First-principles data

With optB86b-vdW, we obtain for a two-quintuple-layer α-In$_2$Se$_3$ slab (tetrahedral sides adjoining the van der Waals gap) during interlayer slip from AcBbA-BcCaB to AcBbA-CaAbC (compressed along the stacking direction at 1 GPa, stacking written bottom first, anions in caps) (remark: not checked against measurements; a layer's own planes slip at some shifts, so it may keep its form only by symmetry; sensitive to the choice of valence shells; a change to the β form may be easier than sliding) a potential energy barrier for sliding one layer over the other of 32.78 meV per unit cell and an E$_{barrier}$/A for interlayer sliding of 2.311 meV Å⁻².

With r2SCAN+rVV10, we obtain for a bilayer of α-In2Se3-type Ga2S3 (fourfold side down) sliding from AbBcA BcCaB to AbBcA CaAbC stacking (sites labeled bottom to top, uppercase for anions and lowercase for cations) (remark: not checked against measurements; a change to the β form may be easier than sliding) a sliding barrier (out of AbBcA BcCaB stacking) of 14.92 meV per unit cell, a sliding barrier per area (out of AbBcA BcCaB stacking) of 1.334 meV/Å² and a sliding barrier (out of AbBcA CaAbC stacking) of 14.25 meV per unit cell.